Calculated properties

PBEsol gives a neutral nitrogen interstitial in hcp Pd (space group No. 194) (36-atom cell) (remark: doubtful) a density of states within about 0.4 eV of the Fermi level of 1.487 states/eV per atom.
PBE gives a neutral nitrogen self-interstitial in CHf5N4 (space group No. 166) (30-atom cell) a density of states within about 0.4 eV of the Fermi level of 0.249 states/eV per atom.
rev-vdW-DF2 gives zirconium replacing titanium in beta-Cl3Ti (1 in 6) (remark: doubtful) a density of states within about 0.4 eV of the Fermi level of 0.478 states/eV per atom and a spin polarisation near the Fermi level of 26.64 %.
r2SCAN predicts that Ba2Co3O6Sr (space group No. 5) has a density of states within about 0.4 eV of the Fermi level of 0.307 states/eV per atom, a spin polarisation near the Fermi level of -98.50 % and a largest spin moment on one atom of 2.301 μB.
AM05 predicts that lead replacing antimony (5-fold site) in Sb2Th (space group No. 67) (under +1.5% of biaxial strain in the (110) plane, 1 in 16) has a density of states within about 0.4 eV of the Fermi level of 0.510 states/eV per atom.
PBEsol predicts that HfTiGeSi3 (space group C2) has a density of states within about 0.4 eV of the Fermi level of 0.338 states/eV per atom.
PBEsol gives a 2D slab of HfS2Te a density of states within about 0.4 eV of the Fermi level of 0.104 states/eV per atom.
PBEsol predicts that Ga4NP3 (space group No. 215) has a density of states within about 0.4 eV of the Fermi level of 0.043 states/eV per atom and an energy of mixing from GaP and GaN in the F-43m structure of 151.7 meV/atom.
LDA predicts that iron replacing copper (next to 2 Ag, 6 Cu and 4 Sn) in AgCu2Sn (space group No. 11) (12.5% Fe) has a density of states within about 0.4 eV of the Fermi level of 0.412 states/eV per atom, a spin polarisation near the Fermi level of -30.78 %, a net spin moment of the cell of 2.163 μB and a largest spin moment on one atom of 1.999 μB.
r2SCAN gives a neutral nickel self-interstitial in Ge7Ni16Ti6 (space group No. 225) (29-atom cell) a density of states within about 0.4 eV of the Fermi level of 0.621 states/eV per atom.
r2SCAN+rVV10 predicts that sulfur replacing nitrogen (site 1 of 3) in ordered Hf0.25Ti1.75N (space group No. 38) (1 in 8) has a density of states within about 0.4 eV of the Fermi level of 0.472 states/eV per atom.
LDA gives a neutral platinum-site vacancy in Al3CuNiPt (space group No. 99) (24-atom cell) a density of states within about 0.4 eV of the Fermi level of 0.291 states/eV per atom.
PBE gives HfN3Zr2 (space group No. 164) a density of states within about 0.4 eV of the Fermi level of 0.309 states/eV per atom.
PBEsol gives Al3O6Ti (space group No. 146) (remark: doubtful) a density of states within about 0.4 eV of the Fermi level of 0.339 states/eV per atom and a spin polarisation near the Fermi level of 97.67 %.
LDA (VWN) predicts that tin replacing titanium in CHf2N2Ti (space group No. 164) (1 in 4) has a density of states within about 0.4 eV of the Fermi level of 0.361 states/eV per atom.
PBEsol gives molybdenum replacing niobium (next to 6 N) in CN2Nb2Ta (space group No. 156) (1 in 8) a density of states within about 0.4 eV of the Fermi level of 0.305 states/eV per atom.
r2SCAN predicts that a neutral ruthenium-site vacancy in NbO4Ru (space group No. 65) (24-atom cell) has a density of states within about 0.4 eV of the Fermi level of 0.555 states/eV per atom.
PBE+D3(BJ) predicts that a neutral sulfur-site vacancy (site 2 of 3) in NbS3TeW (space group No. 156) (24-atom cell) (remark: doubtful) has a density of states within about 0.4 eV of the Fermi level of 0.590 states/eV per atom.
PBEsol predicts that Al2CuNi (space group No. 10) has a density of states within about 0.4 eV of the Fermi level of 0.370 states/eV per atom.
PBEsol gives N2TaV (space group No. 174) a density of states within about 0.4 eV of the Fermi level of 0.234 states/eV per atom.
PBEsol predicts that a neutral carbon-site vacancy in CGe5 (space group No. 156) (24-atom cell) has a density of states within about 0.4 eV of the Fermi level of 0.229 states/eV per atom.
LDA predicts that C2SiW (space group No. 186) has a density of states within about 0.4 eV of the Fermi level of 0.384 states/eV per atom, a shear modulus (Hill average) of 118.3 GPa, a Young's modulus (Hill average) of 305.5 GPa, an elastic constant C11 of 425.8 GPa, an elastic constant C12 of 160.4 GPa and an elastic constant C13 of 129.0 GPa.
PBE gives AuCu3Sn4 (space group No. 10) a density of states within about 0.4 eV of the Fermi level of 0.366 states/eV per atom.
LDA predicts that Be12Pt (space group No. 139) has a density of states within about 0.4 eV of the Fermi level of 0.144 states/eV per atom.
LDA predicts that aluminum replacing silicon in CGe3Si4 (space group No. 215) (12.5% Al) has a density of states within about 0.4 eV of the Fermi level of 0.207 states/eV per atom.
PBEsol predicts that manganese replacing titanium in N3Ti2Zr (space group No. 71) (10% Mn) has a density of states within about 0.4 eV of the Fermi level of 0.412 states/eV per atom, a spin polarisation near the Fermi level of 1.61 %, a net spin moment of the cell of 3.933 μB and a largest spin moment on one atom of 3.584 μB.
PBEsol predicts that niobium replacing molybdenum (site 1 of 2) in C2MoSi (space group No. 156) (1 in 8) has a density of states within about 0.4 eV of the Fermi level of 0.375 states/eV per atom.
PW91 predicts that niobium replacing titanium in SiTi (space group No. 65) (6.25% Nb) has a density of states within about 0.4 eV of the Fermi level of 0.586 states/eV per atom.
LDA gives zirconium replacing tantalum (site 1 of 3) in C3Ta3Ti (space group No. 160) (1 in 12) a density of states within about 0.4 eV of the Fermi level of 0.402 states/eV per atom.
optB88-vdW predicts that ordered Hf0.25Ti0.75Si (space group No. 6) has a density of states within about 0.4 eV of the Fermi level of 0.381 states/eV per atom.
PBEsol gives copper replacing iron in Fe2Lu (space group No. 227) (1 in 16) a density of states within about 0.4 eV of the Fermi level of 0.954 states/eV per atom, a spin polarisation near the Fermi level of -12.60 %, a net spin moment of the cell of 22.67 μB and a largest spin moment on one atom of 1.748 μB.
WC predicts that AuCoIn2 (space group No. 65) has a density of states within about 0.4 eV of the Fermi level of 0.688 states/eV per atom and a spin polarisation near the Fermi level of -39.96 %.